Compound, Symmetry, Functional, Elastic constant C44 [GPa], Poisson's ratio (Hill average), Longitudinal speed of sound in a polycrystal [km/s], Transverse speed of sound in a polycrystal [km/s], Elastic Debye temperature [K]
ZrTiFe₂Ir₂Si₂, "P4̄m2, No. 115", PET-OMat-S (machine-learned potential), 69.38, 0.361, 5.526, 2.580, 361.0
Cu₂Ga₂Sn, "P3̄m1, No. 164", PET-OMat-S (machine-learned potential), 12.01, 0.425, 3.395, 1.228, 157.9